Simulation summary

compound  case  functional  remark  long-range diffusion barrier relative to the most stable site, q = +1 [eV]
interstitial H in amorphous InGaZnO4 (cooled at 270 K/ps)  168-atom sample no. 6  DFT (r2SCAN)  a learned potential made the glass; the activation energy is too high, to judge by measurements  1.34